Simulation summary

formula  symmetry  functional  result
tetragonal Ba2HfSnO6  P4/mmm  r²SCAN  shear modulus 106 GPa; elastic modulus 261 GPa
triclinic Zn8Ga4TaSb3N16  P1  r²SCAN  enthalpy of formation -0.28 eV/atom